First-principles data

We ran LDA on CsRb3Ca4As2Sb2 in I4mm and found that its energy of mixing from Cs2Ca2AsSb and Rb2Ca2AsSb in the P4mm structure is -0.553 meV/atom.